HfNb₃O₈ (Immm, #71), N dopant on an O site (N_O) (site 3 of 5), 1 of 16 replaced by AM05 => density of electronic states g(E) within roughly 0.4 eV on either side of the Fermi level 0.229 states/eV per atom
AlC₃Hf₂W₂ (P3̄m1, #164) by PBE => a 3.212 Å, cell length c 23.92 Å
AlGaIn₂P₄ (R3m, #160), neutral P vacancy (V_P) (next to 1 Ga and 3 In), 32 atoms per supercell, pure elements as reference by LDA (remark: doubtful: it includes the strain energy of another functional's geometry) => energy of formation 2.63 eV
CdHg₃Te₄ (P4̄3m, #215) by LDA => theoretical density 7.687 g/cm3, ⟨d_NN⟩ 2.774 Å, a 6.419 Å, average nearest-neighbor distance around Cd (CN = 4) 2.768 Å, average nearest-neighbor distance around Hg (CN = 4) 2.784 Å
TiPd2Ag (Pmmn) by MACE-MPA-0 (machine-learned potential) => E_form -0.42 eV atom⁻¹
Ga₂SSe (P3̄m1, #164), freestanding sheet, 2L by r²SCAN+D3(BJ) => computed bandgap 2.23 eV
wurtzite AlN (P63mc), neutral Al interstitial, under +1% of biaxial strain in the (0001) plane, 36-atom cell, Al-rich by AM05 (remark: doubtful: it includes the strain energy of another functional's geometry) => energy of formation 9.71 eV
CuLiO₂ (C2/m, #12), (100) surface plane, film 7.5 angstroms in thickness by WC => ionization potential (IP) 5.88 eV
N₂NbTi (P6̄m2, #187), (112̄0) surface plane, film 4.4 angstroms in thickness by PBE => ⟨d_NN⟩ 2.046 Å, extent of the slab's atomic coordinates along the surface normal 2.787 Å, shortest nearest-neighbor distance 1.972 Å
NbS₂ScSe₂ (P3m1, #156), Cl dopant on a Se site (Cl_Se) (next to 3 Sc), 12.5% Cl-doped by rev-vdW-DF2 => density of electronic states g(E) within roughly 0.4 eV on either side of the Fermi level 0.615 states/eV per atom
Cd₂SSe (Cm, #8) by Stillinger-Weber (force field) => Debye temperature from elastic constants 289.4 K
As₂Na₂Pt (Cmcm, #63) by PBEsol => density of electronic states g(E) within roughly 0.4 eV on either side of the Fermi level 0.222 states/eV per atom